Calculated properties

Formula & Case & Functional & Remark & Heat of reaction at 298 K (ΔH) [eV] \\
\hline
WOF$_{4}$ + Al(CH$_{3}$)$_{3}$ reaction WOF$_{4}$(g) + 2 Al(CH$_{3}$)$_{3}$(g) → W(s) + 2 Al(CH$_{3}$)F$_{2}$(g) + CO(g) + 3 CH$_{4}$(g) & - & CCSD(T) with measured sublimation enthalpies & - & -4.37 \\
reaction Ni(CH2CHCH2)Cp(g) + 3 CH3CH2OH(g) → Ni(s) + 8/3 CH3CHCH2(g) + 3 CH3CHO(g) & - & ωB97M-V with measured sublimation enthalpies & this method missed its lab check & -0.44 \\
reaction MoO2I2(g) + 2 N2H4(g) → Mo(s) + 2 H2(g) + I2(g) + 2 N2(g) + 2 H2O(g) & - & CCSD(T) with measured sublimation enthalpies & - & -2.29 \\
deposition of solid Co from one Co(CH$_{2}$CHCH$_{2}$)(CO)$_{3}$(g) and 3 H$_{2}$O$_{2}$(g), releasing 3 CO$_{2}$(g), 3 CO(g) and 11/2 H$_{2}$(g) & - & ωB97M-V with measured sublimation enthalpies & this method missed its lab check & -8.36 \\
the reaction Ir(CH2CHCH2)(CO)3(g) + 6 H2O(g) → Ir(s) + 3 CO2(g) + 3 CO(g) + 17/2 H2(g) & - & ωB97M(2) with measured sublimation enthalpies & the same calculation in ωB97M-V missed its lab check & 3.97 \\
the reaction Ti(CH3)Cl3(g) + Si2H6(g) → TiSi2(s) + H2(g) + CH4(g) + 3 HCl(g) & - & ωB97M(2) with measured sublimation enthalpies and rev-vdW-DF2's formation energy of the solid & the same calculation in ωB97M-V missed its lab check & 0.13 \\
reaction Rh(MeCp)(chd)(g) + 53/2 N2O(g) → Rh(s) + 12 CO2(g) + 5 H2(g) + 53/2 N2(g) + 5/2 H2O(g) & chd: 1,3-cyclohexadiene & ωB97M-V with measured sublimation enthalpies & this method missed its lab check & -80.97 \\
reaction Ru(cod)(CO)3(g) + 9/16 chd(g) → Ru(s) + 0.9062 cod(g) + 15/16 C6H6(g) + 3/2 CO2(g) & chd: 1,3-cyclohexadiene, cod: 1,5-cyclooctadiene & CCSD(T) with measured sublimation enthalpies & - & -0.93 \\